First-principles data

crystal & symmetry & functional & remark & energy relative to the composition-weighted average of Ca2Ga2O5 and Pb2Ga2O5 in their Ima2 forms [meV atom⁻¹] \\
\hline
triclinic Ga4Pb3CaO10 & P1 & HSE06 & doubtful: it includes the strain energy of another functional's geometry & 4.464 \\